formula  system  method  remark  ¹¹⁵In C_Q [MHz]  η_Q
InGaZnO4 quenched into the amorphous state at 3 K ps⁻¹  In atom (neighbours O at 2.00, 2.01, 2.20, 2.21 and 2.39 Å; nearest metal Zn at 3.08 Å; 3.88 Å from the defect) at an O vacancy (charge +2; the missing O was bonded to 2 Ga and 1 Zn; nearest metals Ga at 1.9 Å, Ga at 2.0 Å, Zn at 2.7 Å, Zn at 2.8 Å and Zn at 3.2 Å)  LAK on r2SCAN geometries  such values missed their lab check, which had only other elements; a learned potential made the glass  -469  0.16